When one impact of a neutral 25 eV Ar atom on pristine (100) facet of TiN (incident along the normal, aimed at a point 0.1 Å from the middle of the widest gap between the top atoms, on a line that passes 1.40 Å from N at the top and 1.58 Å from N at the top, slab at 0 K) is calculated with RPBE molecular dynamics (remark: not checked against measurements; one trajectory, not a mean), the kinetic energy of the scattered Ar is 4.42 eV and the scattered Ar energy normalized to its incident energy is 17.7 %.